Simulation summary

- a single Co adatom on Ru(0001) with Au in a quarter of its top layer: RPBE (remark: not checked against measurements; the added element's arrangement is assumed) hopping diffusion barrier E$_{hop}$ along the lowest-barrier direction 0.792 eV
- single Co atom adsorbed on a pseudomorphic Zn bilayer on Cu(111): RPBE (remark: not checked against measurements; the added element's arrangement is assumed) hopping diffusion barrier E$_{hop}$ along the lowest-barrier direction 0.149 eV, adatom–substrate atom exchange barrier 0.710 eV